crystal & symmetry & system & method & calculated band gap [eV] & observed \\
\hline
CaNb2O6 & Pbcn & on the r2SCAN structure & r2SCAN0 & 6.4 & - \\
uraninite (UO$_2$) & - & on the r2SCAN+U structure & HISS & 3.9 & band gap = 2.1 eV \\
HgF & I4/mmm & - & HSE06+D3 & 2.4 & - \\
LBO (LiB$_3$O$_5$) & - & on the r2SCAN structure & r2SCANh & 8.1 & band gap = 7.78 eV (298 K, direct) \\
Bi$_3$(TeO$_6$)(BO$_3$) & P6$_3$ & - & HSE06 hybrid DFT & 4.1 & - \\
CaCl2-type CaBr2 & Pnnm & - & HSE06+D3 & 5.9 & - \\
wurtzite MgTe & - & on the r2SCAN+rVV10 structure & DD-r2SCANH with spin-orbit coupling & 3.9 & band gap = 3.49 eV (β, wurtzite, direct) \\
BaHgS$_2$ & Pmc2$_1$ & on the r2SCAN+rVV10 structure & DD-r2SCANH with spin-orbit coupling & 2.3 & - \\